Calculated properties

| formula | case | functional | atomic spin population (Voronoi partitioning) [electrons] | p contribution to the site's PAW-sphere spin magnetisation [electrons] | d contribution to the site's PAW-sphere spin magnetisation [electrons] |
|---|---|---|---|---|---|
| β-SiC | vanadium-on-silicon substitution, 3C polytype, charge 0, spin 1/2, about D2d symmetry, nucleus: Si with 4 C at 1.88 to 1.89 Å, 3.09 Å from the atom with the most spin, mean of 4 alike | HSE06 | 0.000 | -0.001 | -0.001 |